Calculated properties

Formula & Case & Theory & Shortest non-bonded adsorbate F to surface Ru distance [Å] \\
\hline
octafluorocyclobutane adsorbed on bare RuAl(110) & intact molecule, surface coverage 1.00 nm^-2 & r2SCAN+rVV10 & 2.98 \\